Relaxed structures from a DFT study of gaseous NiH(dmamp); name: (1-dimethylamino-2-methyl-2-propoxo)hydridonickel

They can include metastable forms and fragments. An ion may have rearranged or come apart. Learned potentials proposed many of the starting structures.

The neutral form of NiH(dmamp) (6 C, 15 H, 1 N, 1 Ni and 1 O atoms, triplet), relaxed in ωB97X-D3(BJ):
24
pbc="F F F"
Ni -0.535 1.908 0.907
H 0.342 3.129 1.332
O -1.6 1.032 -0.263
C -1.035 -0.119 -0.844
C -2.154 -1.117 -1.169
C -0.314 0.27 -2.143
C -0.099 -0.778 0.202
N 0.685 0.224 0.967
C 1.993 0.513 0.36
C 0.88 -0.194 2.362
H -2.843 -0.671 -1.901
H -2.727 -1.353 -0.259
H -1.754 -2.055 -1.59
H -1.056 0.629 -2.871
H 0.39 1.098 -1.973
H 0.23 -0.58 -2.588
H 0.571 -1.534 -0.246
H -0.745 -1.292 0.928
H 1.868 0.832 -0.68
H 2.475 1.329 0.915
H 2.64 -0.383 0.384
H 1.463 -1.132 2.423
H 1.419 0.596 2.904
H -0.095 -0.351 2.845

The cation of NiH(dmamp) (6 C, 15 H, 1 N, 1 Ni and 1 O atoms, charge +1, doublet), relaxed in ωB97X-D3(BJ):
24
pbc="F F F"
Ni -0.135 0.544 -2.017
H -1.529 0.762 -1.788
O -0.522 -1.089 -1.553
C -0.494 -1.188 -0.118
C -0.076 -2.63 0.186
C -1.884 -0.912 0.45
C 0.615 -0.237 0.406
N 0.634 1.1 -0.278
C -0.161 2.119 0.448
C 2.027 1.585 -0.441
H -0.841 -3.328 -0.18
H 0.032 -2.768 1.274
H 0.881 -2.871 -0.3
H -2.597 -1.643 0.043
H -1.887 -0.995 1.547
H -2.25 0.089 0.172
H 1.583 -0.711 0.197
H 0.536 -0.093 1.495
H -1.184 1.762 0.607
H 0.302 2.324 1.427
H -0.19 3.049 -0.135
H 2.515 1.689 0.542
H 2.019 2.567 -0.937
H 2.607 0.873 -1.046

The anion of NiH(dmamp) (6 C, 15 H, 1 N, 1 Ni and 1 O atoms, charge -1, doublet), relaxed in ωB97X-D3(BJ):
24
pbc="F F F"
Ni 0.591 -0.879 1.981
H -0.108 -1.151 3.384
O 1.765 -0.778 0.41
C 1.051 -0.471 -0.723
C 1.999 0.016 -1.842
C 0.289 -1.712 -1.248
C 0.078 0.705 -0.413
N -0.676 0.496 0.832
C -0.775 1.704 1.639
C -1.999 -0.075 0.624
H 1.462 0.298 -2.768
H 2.576 0.885 -1.484
H 2.715 -0.787 -2.08
H -0.293 -2.159 -0.428
H -0.38 -1.489 -2.102
H 1.026 -2.468 -1.567
H 0.715 1.59 -0.265
H -0.611 0.927 -1.258
H -1.352 2.505 1.122
H -1.266 1.459 2.592
H 0.233 2.075 1.869
H -2.424 -0.357 1.599
H -1.932 -0.981 0.011
H -2.681 0.645 0.117
